Formula, Space group, Case, Functional, Result
ScRuGe, P-62m, -3.6% biaxial strain in the (0001) plane, DFT (r2SCAN), ε_⊥ (normal to the (0001) plane) 4.743 %
TaCo2, Fd-3m, "+1% biaxial strain parallel to (111), zero out-of-plane strain", DFT-PBEsol, net spin moment 0.23 μB/atom